First-principles data

* zinc-blende SiGe in F-43m, H_i–F_i, an ordered alloy, charge 0, C3v symmetry, local vibrational mode: the highest of 5, mainly a stretch of Ge-H: HSE06 at r2SCAN's lattice (remark: rough, as the stretch pulls hard on its neighbours) ω_harm (64-site cell, 1 k-point) 1998 cm⁻¹
* lone W adatom on an Zn-doped W(110) surface (1/4 of top-layer sites substituted): r2SCAN+rVV10 (remark: not checked against measurements; the added element's arrangement is assumed) activation energy for adatom hopping along the easiest direction 1.851 eV
* low-density a-SiO2, one Kr atom, at one cell's bottleneck, in a ring of 8 Si and 8 O atoms, centred 2.36 Å from the nearest atom of the undisturbed glass, closest contact Kr to O 2.78 Å: r2SCAN on r2SCAN+rVV10 geometries (remark: not checked against measurements; the glass is a bond-switching model) gas permeation barrier, taken as the maximum insertion energy along the easiest path through the glass with respect to the free gas 1.28 eV, E_a for diffusion (highest transition state on the easiest route through the glass vs. the most stable site) 1.35 eV
* thermal ALD of NiSi on Ni/Si-terminated NiSi(111) from NiCl2, then SiH3CH3, doses: 10 Pa for 2 s then 100 Pa for 10 s, with 5 s purges: a mean-field microkinetic model on RPBE//rev-vdW-DF2 (worse than guessing on published processes) (remark: this model missed its lab check; growth from the precursor alone may be false; saturation is unsure, as dense layers rebuild the surface; self-limited growth, off the film's composition, with solid C favoured; not yet steady) net Ni atom uptake per ALD cycle at 300 °C 0.18 atoms/nm², net Si atom uptake per ALD cycle at 300 °C 0.036 atoms/nm²
* Ti on Hf's site in a stack of amorphous HfO2 and amorphous SiO2 between TiN(001) electrodes with 1.7 more O per nm², 2.1 Å from the electrode's outer plane at interface 1 (with the amorphous HfO2), at a site bonded to 1 N + 6 O, 8.6×10¹³ per cm²: DFT (PBEsol) (remark: one site in one model; includes a wider rearrangement of the stack; only its sign was checked against measurements) Δφ_bn (positive if EWF rises) -0.03 eV
* bare (111) face of Pt, one impact of a neutral 4 eV Xe atom, incident at 45° from the normal, on a line that passes 1.61 Å from Pt at the top and 1.20 Å from Pt at the top, slab at 0 K, depths below the host's highest atom, negative above it: r2SCAN molecular dynamics (remark: one trajectory, not a mean) instantaneous separation r between the projectile and its nearest neighbour at 136.8 fs 2.40 Å, instantaneous separation r between the projectile and its nearest neighbour at 172.8 fs 2.70 Å, instantaneous separation r between the projectile and its nearest neighbour at 244.8 fs 3.03 Å, instantaneous separation r between the projectile and its nearest neighbour at 316.8 fs 3.47 Å, instantaneous separation r between the projectile and its nearest neighbour at 388.8 fs 4.17 Å, instantaneous separation r between the projectile and its nearest neighbour at 460.8 fs 4.73 Å
* non-crystalline In-Ga oxide of metal composition In:Ga = 3:1, O atom (bonded to 2 In and 2 Ga; 3.59 Å from the defect) at an O vacancy holding one H (charge +1; as H on metal; the missing O was bonded to 3 In and 1 Ga; nearest metals Ga at 1.8 Å, In at 2.3 Å, In at 2.4 Å, In at 2.8 Å and In at 3.7 Å): DFT (r2SCAN) (remark: not checked against measurements; a learned potential made the glass; without the cell's charged background, about 0.2 eV higher per unit of positive charge; with the core hole its sign may differ) initial-state contribution to the O 1s binding energy shift from the average over O atoms in the defect-free film 0.04 eV, O 1s binding energy shift without final-state effects, relative to the same atom in the absence of the defect 0.03 eV
* Au, V_Au–Al_Au, in the lowest form on its migration path: RPBE (remark: a rival form or path lies close; the same calculation in PBEsol missed its lab check) Ω_rel -10.7 Å³